Computed values

r²SCAN+rVV10 gives a tetragonal TiAl (101)/orthorhombic ScAlO3 (100) stack (remark: this method failed a lab check: work of separation) a W_sep of 1.96 J/m2.
r²SCAN+rVV10 predicts that Au(111) on YB6(111) (calcium hexaboride structure) has a W_sep of 1.51 J/m2, a W_adh (upper limit 2 × metal surface energy) of 1.51 J/m2 and an interfacial separation of 2.13 angstrom.
r²SCAN+rVV10 predicts that Re (0001) bonded to rutile-structured TiO2 (101) (remark: this method failed a lab check: a work of adhesion's change between two substrates) has a W_sep of 1.69 J/m2, a W_adh (upper limit 2 × metal surface energy) of 1.69 J/m2 and an equilibrium contact angle of 118 deg.
r²SCAN+rVV10 predicts that TiN (001) bonded to TaN-terminated tungsten carbide-structured TaN (10−11) has a W_sep of 2.21 J/m2, a W_adh (upper limit 2 × metal surface energy) of 2.21 J/m2, an equilibrium contact angle of 76 deg and an interfacial separation of 2.18 angstrom.
r²SCAN+rVV10 predicts that a tetragonal ZnGeAs2 (110)/tetragonal ZnSnAs2 (110) stack has a W_sep of 1.61 J/m2, a shortest interfacial contact distance of 2.45 angstrom and an interfacial dipole shift of 0.11 eV.
r²SCAN+rVV10 predicts that Cu3Au (111) bonded to MgO (110) (remark: this method failed a lab check: a work of adhesion's change between two substrates) has a W_sep of 1.75 J/m2, a W_adh (upper limit 2 × metal surface energy) of 1.75 J/m2 and an equilibrium contact angle of 86 deg.
r²SCAN+rVV10 predicts that a rutile RuO2 (110)/tetragonal PbTiO3 (100) stack (remark: this method failed a lab check: work of separation) has a W_sep of 1.47 J/m2.
r²SCAN+rVV10 predicts that a tetragonal Zr3Ge (110)/cubic MgPd (110) stack has a W_sep of 2.98 J/m2, a shortest interfacial contact distance of 2.65 angstrom and a work function difference (film minus the substrate) of -0.44 eV.
r²SCAN+rVV10 gives a rhombohedral AgScO2 (01-12)/wurtz-kesterite Ag2ZnSiS4 (010) stack a W_sep of 0.86 J/m2, a shortest interfacial contact distance of 1.97 angstrom and an interface dipole potential step ΔV of -1.00 eV.
r²SCAN+rVV10 gives a tetragonal Ta2Ni (211)/cubic CdTe (110) stack (remark: this method failed a lab check: work of separation) a W_sep of 1.99 J/m2.
r²SCAN+rVV10 predicts that Fm-3m Au(111) on I-42d ZnCN2(110) (remark: this method failed a lab check: work of separation) has a W_sep of 0.69 J/m2.
r²SCAN+rVV10 predicts that a cubic TmAu (110)/ferroelectric orthorhombic HfO2 (110) stack (remark: this method failed a lab check: work of separation) has a W_sep of 2.90 J/m2.
r²SCAN+rVV10 predicts that a cubic BaMoO3 (100)/hexagonal WN (10-12) stack has a W_sep of 3.86 J/m2, a shortest interfacial contact distance of 1.96 angstrom and a work function difference (film minus the substrate) of -1.14 eV.
r²SCAN+rVV10 gives a CaFe2O4-type SrY2O4 (101)/monoclinic Zn3Mo2O9 (001) stack a W_sep of 1.41 J/m2, a shortest interfacial contact distance of 1.89 angstrom and an interface dipole potential step ΔV of -1.21 eV.
r²SCAN+rVV10 predicts that a hexagonal NbSi2 (0001)/monoclinic As2Se3 (010) stack (remark: this method failed a lab check: work of separation) has a W_sep of 1.57 J/m2.
r²SCAN+rVV10 gives a rhombohedral MoB2 (10-11)/cubic ScSb (100) stack a W_sep of 2.52 J/m2, a shortest interfacial contact distance of 2.36 angstrom and a work function difference (film minus the substrate) of 0.11 eV.
r²SCAN+rVV10 gives Ca(111) on Al-ended Ti2AlN(0001) (211 MAX structure) a W_sep of 1.79 J/m2, a W_adh (upper limit 2 × metal surface energy) of 1.12 J/m2, an equilibrium contact angle of 0 deg and an interfacial separation of 2.56 angstrom.
r²SCAN+rVV10 predicts that a trigonal HfS2 (0001)/tetragonal SnO2 (100) stack has a W_sep of 0.29 J/m2, a shortest interfacial contact distance of 3.06 angstrom and an interface dipole potential step ΔV of -0.40 eV.
r²SCAN+rVV10 predicts that an orthorhombic Li2PdO2 (011)/rocksaline MgMoN2 (0001) stack has a W_sep of 2.66 J/m2, a shortest interfacial contact distance of 1.90 angstrom and an interface dipole potential step ΔV of -0.96 eV.
r²SCAN+rVV10 gives a B2 HoMg (110)/cubic V3Ge (110) stack a W_sep of 2.96 J/m2, a shortest interfacial contact distance of 2.65 angstrom and a work function difference (film minus the substrate) of -0.18 eV.
r²SCAN+rVV10 predicts that R-3m HgIn(01-12) on Pnma Sr2Sn(100) (remark: this method failed a lab check: work of separation) has a W_sep of 1.29 J/m2.
r²SCAN+rVV10 predicts that P4/mmm PdHg(101) on P63/mmc AgAlO2(11-20) (remark: this method failed a lab check: work of separation) has a W_sep of 1.01 J/m2.
r²SCAN+rVV10 gives a fcc Au (111)/fcc Cu (111) stack a W_sep of 2.87 J/m2, a shortest interfacial contact distance of 2.49 angstrom and a work function difference (film minus the substrate) of 0.34 eV.
r²SCAN+rVV10 gives a tetragonal Bi2OS2 (001)/cubic CdF2 (110) stack a W_sep of 0.56 J/m2, a shortest interfacial contact distance of 2.71 angstrom and an interface dipole potential step ΔV of -0.12 eV.
r²SCAN+rVV10 predicts that a tetragonal AgYTe2 (100)/TiO2 (100) (P42/mnm) stack has a W_sep of 0.68 J/m2, a shortest interfacial contact distance of 2.19 angstrom and an interface dipole potential step ΔV of 0.38 eV.
r²SCAN+rVV10 predicts that a rhombohedral RbTbSe2 (10-14)/X1-La2SiO5 (100) stack has a W_sep of 0.71 J/m2, a shortest interfacial contact distance of 2.17 angstrom and an interface dipole potential step ΔV of 0.82 eV.
r²SCAN+rVV10 gives I4/mcm Pt3Ge(101) on Pm-3m BaSnO3(100) (remark: this method failed a lab check: work of separation) a W_sep of 1.75 J/m2.
r²SCAN+rVV10 predicts that a cubic GaP (100)/tetragonal Zn3P2 (001) stack has a W_sep of 1.48 J/m2, a shortest interfacial contact distance of 2.22 angstrom and an interface dipole potential step ΔV of 1.28 eV.
r²SCAN+rVV10 gives Ni(001) on ZrO2(001) (tetragonal zirconia structure) (remark: this method failed a lab check: a work of adhesion's change between two substrates) a W_sep of 1.76 J/m2, a W_adh (upper limit 2 × metal surface energy) of 1.76 J/m2 and an equilibrium contact angle of 113 deg. When Ni on ZrO2 is measured, the work of adhesion is 0.9 J/m² (liquid metal).
r²SCAN+rVV10 gives Pnma K2SO4(010) on Pmmn CrSBr(001) a W_sep of 0.21 J/m2, a shortest interfacial contact distance of 3.20 angstrom and an interface dipole potential step ΔV of 0.07 eV.
r²SCAN+rVV10 gives I4/mcm Ta2Si(112) on P4/nmm ZrSiSe(001) a W_sep of 1.57 J/m2, a shortest interfacial contact distance of 2.49 angstrom and a work function difference (film minus the substrate) of -1.16 eV.
r²SCAN+rVV10 gives a cubic ScSe (100)/tetragonal CuAl2 (101) stack a W_sep of 1.23 J/m2, a shortest interfacial contact distance of 2.60 angstrom and a work function difference (film minus the substrate) of -1.66 eV.